gaseous Hf(NEtMe)4, name: tetrakis(ethylmethylamido)hafnium (TEMAH) | binary-encounter-Bethe (BEB) theory on Hartree-Fock orbitals with an ωB97M-V threshold (remark: not checked against measurements; Hartree-Fock's electronic state may differ from DFT's) | electron-impact total ionization cross section (TICS) at 50 eV: 43.0 Å² | electron-impact total ionization cross section (TICS) at 70 eV: 45.8 Å² | electron-impact total ionization cross section (TICS) at 100 eV: 44.8 Å² | electron-impact total ionization cross section (TICS) at 200 eV: 35.7 Å² | electron-impact total ionization cross section (TICS) at 500 eV: 21.0 Å² | electron-impact total ionization cross section (TICS) at 1000 eV: 12.7 Å²
gaseous Co(CO)2(NO)(PH3), name: dicarbonyl(nitrosyl)(phosphine)cobalt | binary-encounter-Bethe (BEB) theory on Hartree-Fock orbitals with an ωB97M-V threshold (remark: not checked against measurements; its ionization threshold is unsure; Hartree-Fock's electronic state may differ from DFT's; spin-contaminated) | electron-impact total ionization cross section (TICS) at 50 eV: 11.8 Å² | electron-impact total ionization cross section (TICS) at 70 eV: 13.4 Å² | electron-impact total ionization cross section (TICS) at 100 eV: 13.9 Å² | electron-impact total ionization cross section (TICS) at 200 eV: 12.2 Å² | electron-impact total ionization cross section (TICS) at 500 eV: 7.84 Å² | electron-impact total ionization cross section (TICS) at 1000 eV: 4.94 Å²
gaseous HfCp(NMe2), name: (cyclopentadienyl)(dimethylamido)hafnium | binary-encounter-Bethe (BEB) theory on Hartree-Fock orbitals with an ωB97M-V threshold (remark: not checked against measurements; Hartree-Fock's electronic state may differ from DFT's; spin-contaminated) | electron-impact total ionization cross section (TICS) at 50 eV: 23.6 Å² | electron-impact total ionization cross section (TICS) at 70 eV: 24.5 Å² | electron-impact total ionization cross section (TICS) at 100 eV: 23.5 Å² | electron-impact total ionization cross section (TICS) at 200 eV: 18.3 Å² | electron-impact total ionization cross section (TICS) at 500 eV: 10.6 Å² | electron-impact total ionization cross section (TICS) at 1000 eV: 6.43 Å²
gaseous SiMe2(OSiMe3), name: dimethyl(trimethylsiloxo)silicon | binary-encounter-Bethe (BEB) theory on Hartree-Fock orbitals with an ωB97M-V threshold (remark: not checked against measurements) | electron-impact total ionization cross section (TICS) at 50 eV: 20.6 Å² | electron-impact total ionization cross section (TICS) at 70 eV: 21.8 Å² | electron-impact total ionization cross section (TICS) at 100 eV: 21.2 Å² | electron-impact total ionization cross section (TICS) at 200 eV: 16.6 Å² | electron-impact total ionization cross section (TICS) at 500 eV: 9.66 Å² | electron-impact total ionization cross section (TICS) at 1000 eV: 5.83 Å²